{"formula": "A-La2O3", "case": "substitutional carbon on the oxygen site, charge 0, spin 1, on the O site with 6 La at a mean 2.73 Å, about C2h symmetry, nucleus: La with 6 O at 2.34 to 2.74 Å and 1 C at 2.80 Å, 2.8 Å from the atom with the most spin, mean of 2 alike", "xc": "HSE06", "net spin on the atom (in its Voronoi cell) [electrons]": 0.019, "net s spin on the atom (in its PAW sphere) [electrons]": 0.001, "net p spin on the atom (in its PAW sphere) [electrons]": 0.005, "net d spin on the atom (in its PAW sphere) [electrons]": 0.003, "net f spin on the atom (in its PAW sphere) [electrons]": 0.004}